Calculated properties

crystal & system & method & remark & r(O-H) [angstrom] & r(O-Si) [angstrom] & r(O_surf–Al_ads) [angstrom] & H···N distance of the donated hydrogen bond [angstrom] \\
\hline
Si3N4(0001) (β phase, OH: 6.0 nm⁻², NH: 6.0 nm⁻²) & surface O atom (bonded to H and Si, and to Al of the adsorbate; donating an H bond to N; 0.1 Å below the adsorbate-free surface's top heavy atom) beside intact adsorbed AlMe3, at a coverage of 0.67/nm² & r2SCAN+rVV10 & the surface is metastable, as it has a lower form & 1.01 & 1.66 & 1.96 & 1.68 \\